Computed values

monoclinic Cu<sub>4</sub>SiGeSe<sub>6</sub> (Cm) | LDA (remark: doubtful: it includes the strain energy of another functional's geometry) | enthalpy of mixing ΔH<sub>mix</sub> from the Imm2 end members Cu<sub>2</sub>GeSe<sub>3</sub> and Cu<sub>2</sub>SiSe<sub>3</sub>: -0.950 meV per atom